When the band of the Pt-C stretch of CH bonded to two C and Pt (mixed with the skeletal bend at CH bonded to two C and Pt; one mode per cell) at the reacting site after the step Pt(MeCp)Me3 → C9H15Pt* + H* (Pt(MeCp)Me3 dissociates at a C-H bond of the ring's methyl) on (2×2)-O/Ru(0001), 0.25 ML in hcp hollow sites (simulation cell of 1.0 nm²) is calculated with PBEsol (remark: not checked against measurements; the product may have lower forms), the IR band intensity per simulation cell (electric field along the surface normal) is 0.6 km/mol.
When the band of the antisymmetric Hf-O stretch of O bonded to three Hf and Ti (mixed with the Hf-O stretch of O bonded to Hf and Ti; Ti-O stretch of O bonded to three Hf and Ti; one mode per cell) at the reacting site after the step O-H* + TiCl4 → O-TiCl3* + HCl on HfO$_2$($\bar{1}$11) (monoclinic, hydroxylated, terminal OH 2.3/nm², bridging OH 2.3/nm²) (simulation cell of 1.3 nm²) is calculated with PBEsol (remark: not checked against measurements; the product may have lower forms; less sure, as it couples to atoms that were held), the IR band intensity per simulation cell (electric field along the surface normal) is 7.1 km/mol.
When the band of the bend of OH bonded to Hf and Si (the lower in wavenumber of 2 such; one mode per cell) at the reacting site before the step Hf-O-H* + AlMe3 → Hf-O-AlMe2* + CH4 (earlier: HfCl4 binds at O-H and loses Cl as HCl, then H2O replaces the grafted group's Cl with OH, releasing HCl (three times)) on Q³ α-cristobalite SiO$_2$(101) surface (4.9 SiOH nm⁻²) (simulation cell of 1.6 nm²) is calculated with rev-vdW-DF2 (remark: not checked against measurements; less sure, as it couples to atoms that were held), the IR band intensity per simulation cell (electric field along the surface normal) is 24 km/mol.
When the band of the C-H stretch of CH bonded to two C and Cu (4 modes per cell) at the reacting site after the step RuCp2 → Ru(C5H5)* + C5H5* on clean (111) surface of copper (simulation cell of 0.9 nm²) is calculated with r2SCAN+rVV10 (remark: not checked against measurements; the product may have lower forms), the IR band intensity per simulation cell (electric field along the surface normal) is 0.2 km/mol.
When the band of the Mo-O stretch of O bonded to Mo and Ti (one mode per cell) at the reacting site after the step MoO2Cl2 → MoO2Cl* + Cl* on adsorbate-free anatase TiO$_2$(101) (simulation cell of 1.2 nm²) is calculated with rev-vdW-DF2 (remark: not checked against measurements; the product may have lower forms), the IR band intensity per simulation cell (electric field along the surface normal) is 40 km/mol.
We ran PBEsol on the band of the symmetric N-H stretch of weakly hydrogen-bonded NH2 bonded to Si (3 modes per cell) at the reacting site before the step N-H* + Ru(EtCp)(dmpd) → N-Ru(EtCp)* + Hdmpd (dmpd = 2,4-dimethylpentadienyl) on (0001)-oriented β-Si$_3$N$_4$ with 6.0 NH$_2$ and 6.0 NH surface species per nm² (simulation cell of 1.5 nm²) (remark: not checked against measurements) and found that its IR band intensity per simulation cell (electric field along the surface normal) is 5.8 km/mol.
We ran PBEsol on the band of the O-H stretch of weakly hydrogen-bonded OH bonded to Al (4 modes per cell) at the reacting site before the step O-H* + MoO2Cl2 → O-MoO2Cl* + HCl on OH/H-terminated AlN(10$\bar{1}$0) (one OH on each surface Al, one H on each surface N) (simulation cell of 0.9 nm²) (remark: not checked against measurements) and found that its IR band intensity per simulation cell (electric field along the surface normal) is 49 km/mol.
We ran r2SCAN+rVV10 on the band of the symmetric stretch of H bonded to Mo and Si (mixed with the antisymmetric stretch of H bonded to Mo and Si; 2 modes per cell) at the reacting site after the step SiH3(NiPr2) → SiH3* + NiPr2* on clean (110) surface of molybdenum (simulation cell of 1.1 nm²) (remark: not checked against measurements; the product may have lower forms) and found that its IR band intensity per simulation cell (electric field along the surface normal) is 13 km/mol.
We ran PBEsol on the band of the Hf-O stretch of OH bonded to Hf and In (mixed with the In-O stretch of OH bonded to Hf and In; one mode per cell) at the reacting site after the step O-H* + HfCl4 → O-HfCl3* + HCl on In$_2$O$_3$(111) (bixbyite, hydroxylated, 3.4 bridging OH/nm²) (simulation cell of 1.8 nm²) (remark: not checked against measurements; the product may have lower forms) and found that its IR band intensity per simulation cell (electric field along the surface normal) is 1.0 km/mol.
We ran PBEsol on the band of the rock of CH3 bonded to Sn (the higher in wavenumber of 2 such; 2 modes per cell) at the reacting site after the step O-SnMe3* + H2O → O-SnMe2(OH)* + CH4 (earlier: SnMe4 binds at O-H and loses Me as CH4) on amorphous InGaZnO4 with 6.9 OH per nm² (1.2 nm² cell) (remark: not checked against measurements; one small patch, and a learned potential made the glass; another conformer than in r2SCAN+rVV10; the product may have lower forms) and found that its IR band intensity per simulation cell (electric field along the surface normal) is 23 km/mol.
We ran r2SCAN+rVV10 on the band of the skeletal bend at C bonded to two C and O (mixed with the rock of CH3 bonded to C; antisymmetric Ir-O stretch of O bonded to C and Ir; the 2nd highest in wavenumber of 4 such; 6 modes per cell) at the reacting site after the step Si-H* + Ir(acac)3 → Si-Ir(acac)2* + Hacac on Si(100)-(2×1), with one H on each dimer atom (1.2 nm² cell) (remark: not checked against measurements; the product may have lower forms) and found that its IR band intensity per simulation cell (electric field along the surface normal) is 2.1 km/mol.
We ran PBEsol on the band of the rock of CH3 bonded to In (the 2nd highest in wavenumber of 3 such; one mode per cell) at the reacting site after the step InMe3 → InMe2* + Me* on clean (111) surface of rhodium (simulation cell of 1.0 nm²) (remark: not checked against measurements; the product may have lower forms) and found that its IR band intensity per simulation cell (electric field along the surface normal) is 0.0 km/mol.
When the band of the Mo-O stretch of O bonded to Mo (one mode per cell) at the reacting site after the step MoO2Cl2 → MoO2Cl* + Cl* on bare (010) surface of β-Ga$_2$O$_3$ (simulation cell of 1.4 nm²) is calculated with rev-vdW-DF2 (remark: not checked against measurements; other bonds also changed, which the equation doesn't show; the product may have lower forms), the IR band intensity per simulation cell (electric field along the surface normal) is 54 km/mol.